First-principles data

baddeleyite-type hafnia, Sn-S pair (SnHf–SO), charge -1, spin 1/2, on the O site with 3 Hf at a mean 2.08 Å, about C1 symmetry, nucleus: Sn with 4 O at 2.04 to 2.27 Å and 1 S at 2.38 Å, part of the defect and with the most spin by r2SCAN on HSE06 geometries (remark: this charge is never the stable one) -> net spin within the atom's Voronoi cell 0.338 electrons
amorphous InGaZnO4 surface carrying 6.9 × 10¹⁴ OH/cm², band of the bend of NH bonded to C and Si (the lower in wavenumber of 2 such; one mode per cell) at the reacting site before the step O-SiH2(NHtBu)* + H2O → O-SiH2(OH)* + tBuNH2 (earlier: SiH2(NHtBu)2 binds at O-H and loses NHtBu as tBuNH2), 1.2 nm² per periodic cell by rev-vdW-DF2 (remark: not checked against measurements; one small patch, and a learned potential made the glass) -> IIR per cell (E ⊥ surface) 0.8 km/mol
Si-centred dangling bond with O₂Si back-bonds near the interface of SiO2 grown on Si(111), 1.4 Å into the amorphous SiO2 from interface 1, total charge 0, reaction: Si• + HF → Si-F + H by LC-ωPBE (remark: one path at one site in one model; the released atom ends up bonded, not free; not checked against measurements) -> energy of the reaction-path starting point relative to the neutral dangling bond and HF at infinite separation -0.01 eV, energy of the transition state with respect to the neutral dangling bond plus free HF 0.33 eV
amorphous In-Ga-Zn oxide (In:Ga:Zn = 1:3:6), O atom (bonded to 2 In and 2 Zn; 3.69 Å from the defect) at interstitial H (charge -1; as H on metal; nearest metals Zn at 1.6 Å, Zn at 1.7 Å, Zn at 2.9 Å, Zn at 3.1 Å and Zn at 3.2 Å) by DFT (r2SCAN) (remark: not checked against measurements; a learned potential made the glass; usually not the lowest form at this charge; includes a lasting rearrangement of the glass; without the cell's charged background, about 0.2 eV higher per unit of positive charge; with the core hole its sign may differ) -> initial-state O 1s binding energy relative to the average for oxygen in the defect-free film 0.13 eV, initial-state chemical shift of the O 1s XPS binding energy from the same atom's defect-free value -0.05 eV
clean β-Si3N4(0001) slab, band of the C-H stretch of CH3 bonded to Si (the lower in wavenumber of 2 such; one mode per cell) at the reacting site after the step SiMe3(NMe2) → SiMe3* + NMe2*, 1.5 nm² per periodic cell by r2SCAN+rVV10 (remark: such values missed their lab check in r2SCAN+rVV10; the product may have lower forms) -> harmonic vibrational wavenumber ν̃ 2992 cm^-1, Morse-estimated fundamental ν01 2865 cm^-1, harmonic frequency ω of the deuterated analog (D for H) 2161 cm^-1
3C-silicon carbide (No. 216), Cr-for-Si substitution (CrSi), spin-polarized, total moment 1 μB at charge state +1 and 2 μB at charge state 0 by hybrid DFT (HSE06) (remark: such energies were too low in their lab check) -> vertical transition energy for radiative electron capture, initial charge state +1 1.75 eV, optical ionization energy (vertical) for hole detrapping from charge +1 0.48 eV
O dangling bond (backed by one Hf) with added H near the interface of amorphous HfO2 on monolayer WS2, 2.0 Å deep in a-HfO2, measured from interface 1 by HSE06+D3(BJ) (remark: one site in one model) -> total spin magnetization in charge state 0 0.00 μ_B
one Nb atom on free-standing pristine monolayer 1T-PtS2 by HSE06+rVV10 on r2SCAN+rVV10 geometries (remark: not checked against measurements; at its deepest site the atom has taken the place of one Pt, which it pushed off) -> ΔE‡ for passage through the sheet from the most stable site 2.44 eV
Ru atom inserted into amorphous Y2O3, q = +2, midgap Fermi level, mean over the most stable site in each supercell by DFT (r2SCAN) (remark: not checked against measurements; a learned potential made the glass; the glass settled further in some cells) -> E_sol (ref. bulk Ru) 2.30 eV, solution energy (atomic Ru reference) -3.97 eV
baddeleyite (zirconium dioxide), H-Cl pair (H_i–Cl_O), charge -1, spin 1/2, on the O site with 3 Zr at a mean 2.09 Å, about C1 symmetry, nucleus: Zr with 7 O at 2.05 to 2.34 Å and 1 Cl at 3.28 Å, 4.02 Å from the atom with the most spin by hybrid DFT (HSE06) (remark: hardly checked against measurements for such a metal; much of the isotropic part may be the PAW potential's error; the isotropic part is numerically unsure by about 3 MHz; the orbital term is left out, and may be large; the isotropic part lacks core polarization) -> ⁹¹Zr Fermi contact term A_iso 4.06 MHz
unsupported (001) nanosheet comprising 6 cationic layers of m-Hf0.5Zr0.5O2 (P21/c), layer-ordered Hf/Zr, (2×1) surface cell, no adsorbates, 1 Mg on Hf sites with 1 O vacancy per 53 Å² cell, dopants in the first cation layer on the face with the lower pre-doping vacuum level by r2SCAN on r2SCAN+rVV10 geometries (remark: the same calculation in r2SCAN+rVV10 missed its lab check) -> E_seg relative to the middle of the film (negative means favorable) -1.383 eV per Mg
amorphous ternary oxide containing indium and gallium in a mole ratio of 2 to 1, O atom (bonded to 4 In; 3.64 Å from the defect) at interstitial H (charge -1; as a hydroxyl; nearest metals In at 2.6 Å, In at 2.6 Å, Ga at 2.8 Å, Ga at 2.9 Å and In at 2.9 Å) by DFT (r2SCAN) (remark: not checked against measurements; a learned potential made the glass; it may ionize in a larger cell; metals trap two of the electrons, and in HSE06 such forms are almost never as stable as charge +1; includes a lasting rearrangement of the glass; without the cell's charged background, about 0.2 eV higher per unit of positive charge; with the core hole its sign may differ) -> initial-state O 1s binding energy relative to the average for oxygen in the defect-free film -0.23 eV, initial-state chemical shift of the O 1s XPS binding energy from the same atom's defect-free value -0.03 eV
hydroxylated (101) face of α-cristobalite SiO2 with 4.9 OH nm⁻² present as single silanols, band of the C-C stretch of CH bonded to two C and Hf (the lower in wavenumber of 2 such; 2 modes per cell) at the reacting site after the step O-H* + HfCp2Me2 → O-Hf(C5H5)2Me* + CH4, 1.6 nm² per periodic cell by DFT (PBEsol) (remark: the product may have lower forms) -> average interatomic distance in the bonds that stretch 1.418 Å
gaseous Ir(NH2)3, name: triamidoiridium by G0W0@ωB97X-D3(BJ)//ωB97X-D3(BJ) (remark: not checked against measurements) -> negative of the energy of occupied level 7 relative to vacuum, counted from the highest, degenerate levels grouped 16.5 eV, negative of the energy of occupied level 8 relative to vacuum, counted from the highest, degenerate levels grouped 26.1 eV
tantalum monocarbide (No. 225), Os_i migration by DFT (r2SCAN) -> Q_Bader(Os), lowest-energy state 0.00 e, m_Os, lowest-energy state 0 μ_B, ΔV_rel (ground state) 26.6 Å³, shortest Os-C distance in the lowest-energy state 1.98 Å, shortest Os-Ta distance in the lowest-energy state 2.24 Å
initially bare W(110), after adding 7.1 Cl per nm², one impact of a neutral 25 eV Ar atom, incident along the normal, aimed at a point 0.1 Å from the highest atom, which is Cl, on a line that passes 0.08 Å from Cl 1.9 Å above the top and 1.30 Å from W 0.1 Å below the top, slab at 0 K, depths below the host's highest atom, negative above it by r2SCAN molecular dynamics (remark: one trajectory, not a mean) -> potential energy gained by the system at time 78.7 fs 9.76 eV, potential energy gained by the system at time 104.5 fs 13.99 eV, potential energy gained by the system at time 125.9 fs 14.99 eV, potential energy gained by the system at time 148.3 fs 15.61 eV, potential energy gained by the system at time 170.6 fs 14.57 eV, potential energy gained by the system at time 192.9 fs 12.28 eV